## Cr<sub>3</sub>Mo<sub>5</sub> (space group Im-3m, No. 229)
SevenNet-l3i5 (machine-learned potential) results
formation energy: 0.06 eV/atom

## ZrFeSb (space group P6<sub>3</sub>mc, No. 186)
SevenNet-0 (machine-learned potential) results
formation energy: -0.48 eV/atom

## BaYAgTe<sub>3</sub> (space group Cmcm, No. 63)
BLYP results
formation energy: -1.37 eV/atom

## NiSnPd<sub>3</sub>Al (space group P-6m2, No. 187)
PBEsol results
formation energy: -0.52 eV/atom

## Cr2CoGe (space group F-43m)
RPA@PBEsol results
remark: doubtful: it includes the strain energy of another functional's geometry
formation energy: 0.01 eV/atom

## In<sub>6</sub>NP<sub>3</sub>As<sub>2</sub> (space group Pm, No. 6)
r2SCAN results
formation energy: -0.25 eV/atom

## ordered Sn<sub>0.5</sub>Ge<sub>0.5</sub>Se (space group P4/mmm, No. 123)
r2SCAN results
formation energy: -0.24 eV/atom

## ordered Cd<sub>0.25</sub>Hg<sub>0.25</sub>Zn<sub>0.5</sub>Te (space group Amm2, No. 38), Cm configuration, 46% heteroatomic pairs
r2SCAN results
formation energy: -0.46 eV/atom

## ordered Ta<sub>0.5</sub>Nb<sub>0.5</sub>W (space group Fm-3m, No. 225)
vdW-DF2 results
formation energy: -0.08 eV/atom

## Heusler NbCo<sub>2</sub>Al
PET-OMat-S (machine-learned potential) results
formation energy: -0.42 eV/atom

## ordered CuAlS<sub>0.5</sub>Se<sub>1.5</sub> (space group P1, No. 1)
PBEsol results
formation energy: -0.65 eV/atom

## Ti<sub>2</sub>Sn<sub>3</sub>S<sub>4</sub>Se<sub>6</sub> (space group P3m1, No. 156)
SG4 results
remark: doubtful: it includes the strain energy of another functional's geometry
formation energy: -0.67 eV/atom

## Au<sub>2</sub>AgCu<sub>2</sub>In<sub>2</sub> (space group C2/m, No. 12)
PBEsol results
formation energy: -0.07 eV/atom

## VSn<sub>2</sub>PtS<sub>8</sub> (space group P2/m, No. 10)
r2SCAN+rVV10 results
formation energy: -0.62 eV/atom

## ZrNb<sub>2</sub>WS<sub>8</sub> (space group P3m1, No. 156)
vdW-DF3-opt2 results
formation energy: -1.20 eV/atom

## LaZn2In (space group Pmma)
r2SCAN results
formation energy: -0.46 eV/atom